Calculated properties

trigonal Ge$_{2}$SSe in P3m1, No. 156, Bi$_{Se}$ center, sublattice concentration 1/9 by HSE06 (remark: doubtful: it includes the strain energy of another functional's geometry) → energy of substitution 1.4 eV
HgSe in P42/mnm, In substituting for Hg, 1 in 16 by PBEsol+D3(BJ) (remark: doubtful: it includes the strain energy of another functional's geometry) → energy of substitution -0.1 eV
Y4Ir2Pd in R-3m, Lu substituting for Y (7-fold site), 1 in 16 by HSE06 → energy of substitution -0.1 eV
InTi$_{2}$N MAX phase, Co$_{Ti}$ center, sublattice concentration 1/16 by PBEsol → energy of substitution 2.8 eV
fergusonite lutetium tantalate in C2/c, No. 15, Mn$_{Lu}$ center, sublattice concentration 1/4 by PBEsol → energy of substitution 6.6 eV
LaYAg2 in Fm-3m, Li substituting for Ag, 1 in 16 by r2SCAN → energy of substitution 0.7 eV
α-PbO2-type TiO2, K incorporated on the Ti sublattice, 1/8 substitution by PBEsol (remark: doubtful) → energy of substitution 11.2 eV
cubic Zn$_{2}$AgSc in F$\bar{4}$3m, No. 216, Mg$_{Ag}$ center, sublattice concentration 1/8 by HSE06 → energy of substitution 0.4 eV